A Vac_F center in cubic Sr2NF (strontium nitride fluoride) (space group Fd-3m) was studied in DD-RSH-CAM, where its trap level E_t − E_v (+/0) equals 1.40 eV, its trap depth E_c − E_t (+/0) equals 1.90 eV, its trap level E_t − E_v (0/-) equals 2.49 eV and its trap depth E_c − E_t (0/-) equals 0.81 eV.